Calculated properties

1. shorted capacitor of wurtzite Al0.67Sc0.33N (0001) on Pt(111) and under Ti-ended TiN(111), 8 cation planes thick, ordered alloy with zigzag chains of the rarer cation, fcc Pt and rock-salt TiN strained to fit the film, abrupt single-domain model: PBEsol on r2SCAN+rVV10 geometries (remark: not checked against measurements; the top electrode is strained by up to 5.6%; such voltages were far off in lab checks, mostly with the wrong sign) built-in voltage (Φ_Bn,top − Φ_Bn,bottom)/q at D = 0 -0.73 V
2. a shorted capacitor of polar (Pca21) Hf0.5Zr0.5O2 (001) between W(110) electrodes, 8 cation planes thick, ordered alloy, bcc W strained to fit the film, abrupt single-domain model, polarization counted from cubic fluorite, with 1/2 O removed and 1/2 F added for each outermost cation at its top interface: r2SCAN+rVV10 (remark: not checked against measurements; such voltages were far off in lab checks, mostly with the wrong sign) built-in voltage (Φ_Bn,top − Φ_Bn,bottom)/q at D = 0 -0.18 V
3. Mo/o-Hf0.5Zr0.5O2/Mo stack in short circuit ((001)-oriented Pca2_1 film, (110)-oriented metal), 8 cation planes thick, ordered alloy, bcc Mo strained to fit the film, abrupt single-domain model, polarization counted from cubic fluorite, with Ta in place of all the outermost cations and 1/2 O added for each outermost cation at its top interface: RPBE on r2SCAN+rVV10 geometries (remark: not checked against measurements; such voltages were far off in lab checks, mostly with the wrong sign) built-in voltage (Φ_Bn,top − Φ_Bn,bottom)/q at D = 0 0.08 V
4. a shorted capacitor of polar (Pca21) Hf0.5Zr0.5O2 (001) between Ti-ended TiN(111) electrodes, 8 cation planes thick, ordered alloy, rock-salt TiN strained to fit the film, abrupt single-domain model, polarization counted from cubic fluorite, with 1/2 F added for each outermost cation at its top interface: LDA on r2SCAN+rVV10 geometries (remark: not checked against measurements; sensitive to spin; such voltages were far off in lab checks, mostly with the wrong sign) built-in voltage (Φ_Bn,top − Φ_Bn,bottom)/q at D = 0 -0.08 V
5. Ru/o-Hf0.5Zr0.5O2/Ru stack in short circuit ((111)-oriented Pca2_1 film, (0001)-oriented metal), 6 cation planes thick, ordered alloy, hcp Ru strained to fit the film, abrupt single-domain model, polarization counted from cubic fluorite, with 1/2 O added and 1/2 H added for each outermost cation at its top interface: PBEsol on r2SCAN+rVV10 geometries (remark: not checked against measurements; such voltages were far off in lab checks, mostly with the wrong sign) built-in voltage (Φ_Bn,top − Φ_Bn,bottom)/q at D = 0 0.35 V
6. parallel-plate capacitor of wurtzite-type Al0.67Sc0.33N(0001) with both Al(111) plates grounded, 8 cation planes thick, ordered alloy with zigzag chains of the rarer cation, fcc Al strained to fit the film, abrupt single-domain model, with 1 N added for each outermost cation at its top interface: RPBE on r2SCAN+rVV10 geometries (remark: not checked against measurements; an electrode reconstructed; a band edge is near the Fermi level in r2SCAN+rVV10, so carriers may spill into the film; such voltages were far off in lab checks, mostly with the wrong sign) built-in voltage (Φ_Bn,top − Φ_Bn,bottom)/q at D = 0 -0.08 V